First-principles data

[EAM (force field)] Ta₄W₅ [I4/mmm]: incompressibility = 251 GPa
[DFT-PBEsol] AsBa₄Se₃ [Pm3̄m]: incompressibility = 39 GPa
[hybrid DFT (HSE06)] Ag4SbBi [F-43m]: incompressibility = 76 GPa
[DFT (r2SCAN)] 4H-Ge [P63/mmc]: incompressibility = 76 GPa; vs lab value: Ge (diamond, Fd-3m): bulk modulus = 75.2 GPa (300 K)
[hybrid DFT (HSE06)] CNb [P6̄m2]: incompressibility = 295 GPa; vs lab value: CNb (Fm-3m): bulk modulus = 300 GPa (ultrasonic)
[DFT (r2SCAN)] LiScRhSb [F-43m]: incompressibility = 117 GPa
[hybrid DFT (HSE06)] Al₂O₅Si [Cmcm]: incompressibility = 239 GPa; vs lab value: Al2O5Si (sillimanite, Pnma): bulk modulus = 170 GPa (single crystal, approximate value, isothermal, high-pressure X-ray diffraction)
[PET-OMAD-S (machine-learned potential)] CuGeSr [P6₃/mmc]: incompressibility = 55 GPa